Simulation summary

Formula  System  Theory  Remark  Enthalpy at 298 K with respect to the infinitely separated reactants [kJ/mol]
reactant complex of the gas-phase reaction MoO2Br2 + Si(OH)(OSiH3)3 → MoO2(OSi(OSiH3)3)Br + HBr  singlet; second reactant: a molecular model of a lone silanol; surface modeled: silica  PW6B95-D3(BJ)//ωB97X-D3(BJ)  not checked against measurements  -52.7
reactant-side complex on the gas-phase abstraction pathway from MoO2I2 + H to MoO2I + HI  doublet  PW6B95-D3(BJ)//ωB97X-D3(BJ)  not checked against measurements  -57.8
intermediate in the gas-phase ligand metathesis RhF6 + AlCl3 → RhClF5 + AlCl2F  quartet, whose only reacting bonds are the old Rh-F and the new Al-F  ωB97M-V//ωB97X-D3(BJ)  not checked against measurements  -254.1
the reactant complex of the gas-phase ligand exchange MoCl5 + SiH(CH3)3 → MoHCl4 + SiCl(CH3)3  doublet  PBE0-D3(BJ)//ωB97X-D3(BJ)  not checked against measurements  -46.6
reactant complex of the gas-phase abstraction Cu(iPr-amd) + H → Cu(CH3CH(CH3)NC(CH3)NC(CH3)CH3) + H2  doublet; iPr-amd: N,N'-diisopropylacetamidinate  ωB97M-V//ωB97X-D3(BJ)  not checked against measurements  -182.9
TiI4·(CH3)2NNH2 adduct preceding gas-phase protolysis to Ti(CH3N(CH3)NH)I3 and HI  singlet  ωB97M-V//ωB97X-D3(BJ)  not checked against measurements  -64.5
the product complex of the gas-phase reaction Al(CH3CH(CH3)O)(CH3)2 + SiH(NH2)3 → AlH(CH3CH(CH3)O)(CH3) + Si(CH3)(NH2)3  singlet; second reactant: a molecular model of a hydride on nitride; surface modeled: silicon nitride  PBE0-D3(BJ)//ωB97X-D3(BJ)  not checked against measurements  -127.0
MoO2(CH3)I···Al(CH3)2I product complex formed by gas-phase ligand exchange between MoO2I2 and Al(CH3)3  singlet  ωB97M-V//ωB97X-D3(BJ)  not checked against measurements  -127.0
reactant-side complex (gas-phase protolysis, RhCl(PF3)2 + HI → RhI(PF3)2 + HCl)  singlet  PBE0-D3(BJ)//ωB97X-D3(BJ)  not checked against measurements  -80.5
reactant-complex minimum on the gas-phase potential energy surface for the oxidative addition Co(CO)3 + H2O → CoH(OH)(CO)3  doublet  PW6B95-D3(BJ)//ωB97X-D3(BJ)  not checked against measurements  -21.6
intermediate of the gas-phase ligand exchange Ti(N(CH3)2)2Cl2 + AlH3 → TiH(N(CH3)2)Cl2 + AlH2(N(CH3)2)  singlet, with both the old and the new bonds  ωB97M-V//ωB97X-D3(BJ)  not checked against measurements  -129.4
reactant complex of the gas-phase ligand exchange Ni(EtCp)2 + AlH3 → NiH(EtCp) + AlH2(EtCp)  triplet  PW6B95-D3(BJ)//ωB97X-D3(BJ)  not checked against measurements  -60.7
InClF2···Al(CH3)2F product complex formed by gas-phase ligand exchange between InF3 and Al(CH3)2Cl  singlet  r²SCAN-D4//ωB97X-D3(BJ)  not checked against measurements  -274.1
intermediate in the gas-phase ligand metathesis TaF5 + Al(CH3)2Cl → TaClF4 + Al(CH3)2F  singlet, with both the old and the new bonds  ωB97M-V//ωB97X-D3(BJ)  not checked against measurements  -129.9
precursor complex in the gas-phase ligand metathesis of Nb(CH3)3Cl2 with AlH3 giving NbH(CH3)2Cl2 and AlH2(CH3)  singlet  ωB97M-V//ωB97X-D3(BJ)  not checked against measurements  -102.5
the reactant complex of the gas-phase addition WO2Cl2 + CH3OH → WO(CH3O)(OH)Cl2  singlet  r²SCAN-D4//ωB97X-D3(BJ)  not checked against measurements  -52.5
the reactant complex of the gas-phase ligand exchange Ti(CH3)Cl3 + BH3 → TiHCl3 + BH2CH3  singlet  r²SCAN-D4//ωB97X-D3(BJ)  not checked against measurements  -67.9
product complex of the gas-phase reaction Hf(CH3O)(MeCp)2(CH3) + Si(NH2)4 → Hf(NHSi(NH2)3)(CH3O)(MeCp)(CH3) + MeCpH  singlet; second reactant: a molecular model of an amino group; surface modeled: silicon nitride; MeCpH: 1-methylcyclopentadiene  ωB97M-V//ωB97X-D3(BJ)  not checked against measurements  6.6
reactant complex of the gas-phase ligand exchange Ni(CH2CHCH2)Cp + AlCl3 → Ni(CH2CHCH2)Cl + AlCpCl2  singlet  ωB97M-V//ωB97X-D3(BJ)  not checked against measurements; spin-contaminated  -88.5
product complex of the gas-phase protolysis Ru(EtCp)(dmpd) + N2H4 → Ru(NH2NH)(EtCp) + Hdmpd  singlet; Hdmpd: 2,4-dimethyl-1,3-pentadiene, dmpd: 2,4-dimethylpentadienyl  PW6B95-D3(BJ)//ωB97X-D3(BJ)  not checked against measurements  47.3
reactant complex of the gas-phase reaction Si(CH3)2(N(CH3)2)2 + Si(NH2)(OSiH3)3 → Si(CH3)2(N(CH3)2)(NHSi(OSiH3)3) + HN(CH3)2  singlet; second reactant: a molecular model of an amino group on oxide; surface modeled: silicon oxynitride  ωB97M-V//ωB97X-D3(BJ)  not checked against measurements  -32.0
product complex of the gas-phase ligand exchange InCp + AlCl3 → InCl + AlCpCl2  singlet  ωB97M-V//ωB97X-D3(BJ)  not checked against measurements  -94.8
reactant complex of the gas-phase reaction Al(CH3CH(CH3)O)(CH3)2 + Si(NH2)4 → Al(CH3CH(CH3)O)(CH3)(NH2) + Si(CH3)(NH2)3  singlet; second reactant: a molecular model of an amino group; surface modeled: silicon nitride  PW6B95-D3(BJ)//ωB97X-D3(BJ)  not checked against measurements  -115.1
reactant complex of the gas-phase addition Mo((CH3)3CN)2(N(CH3)2)2 + H2O → Mo((CH3)3CNH)((CH3)3CN)(N(CH3)2)2(OH)  singlet  PBE0-D3(BJ)//ωB97X-D3(BJ)  not checked against measurements  -23.9
reactant complex of the gas-phase reaction Ru(chd)(CO)2 + SiH3NHSiH3 → RuH(N(SiH3)2)(chd)(CO)2  singlet; second reactant: a molecular model of an imide bridge; surface modeled: silicon nitride; chd: 1,3-cyclohexadiene  r²SCAN-D4//ωB97X-D3(BJ)  not checked against measurements  -115.2
MoO2(C2H5)Cl···Al(C2H5)2Cl product complex formed by gas-phase ligand exchange between MoO2Cl2 and Al(C2H5)3  singlet  PBE0-D3(BJ)//ωB97X-D3(BJ)  not checked against measurements  -173.0
gas-phase IrCl3 + Si2H6 silylation product complex before separation into Ir(SiH3)Cl2 and SiH3Cl  triplet  PW6B95-D3(BJ)//ωB97X-D3(BJ)  not checked against measurements; strong spin-orbit coupling is left out  -191.9
intermediate of the gas-phase oxidative addition Rh(C2H4)Cp + SiH2Cl2 → Rh(SiH2Cl)(C2H4)CpCl  singlet, with both the old and the new bonds, off the path  PW6B95-D3(BJ)//ωB97X-D3(BJ)  not checked against measurements  -67.5
the reactant complex of the gas-phase reaction Mo(MeCp)(CO)(NO) + cyclo[NHSiH2NHSiH2] → MoH(cyclo[NSiH2NHSiH2])(MeCp)(CO)(NO)  singlet; second reactant: a molecular model of a silazane ring of two Si; surface modeled: silicon nitride  PW6B95-D3(BJ)//ωB97X-D3(BJ)  not checked against measurements; a structure keeps a stray imaginary mode  -163.4
product complex of the gas-phase ligand exchange Cu(dmap)2 + Si2H6 → CuH(dmap) + CH3N(CH3)CH2CH(CH3)OSiH2SiH3  doublet; dmap: 1-dimethylamino-2-propoxide  ωB97M-V//ωB97X-D3(BJ)  not checked against measurements  -42.4
the product complex of the gas-phase ligand exchange AlCl3 + AlH3 → AlHCl2 + AlH2Cl  singlet  r²SCAN-D4//ωB97X-D3(BJ)  not checked against measurements  -147.0
intermediate along the protonolysis pathway TaCl5(g) + N2H4(g) → Ta(NH2NH)Cl4(g) + HCl(g)  singlet, whose only reacting bonds are the old H-N and the new Ta-N  PW6B95-D3(BJ)//ωB97X-D3(BJ)  not checked against measurements  -20.5